DFT results

Calculations on VWN2Se2 (space group #123) (+3% (001) biaxial strain, out-of-plane dimension fixed) with DFT (PBE) yield a maximum local spin moment of 1.141 Bohr magnetons.
With r2SCAN meta-GGA, we obtain for Bi2FeScO6 (space group #146) (same cell size and shape as Bi2FeAlO6) a maximum local spin moment of 4.100 Bohr magnetons.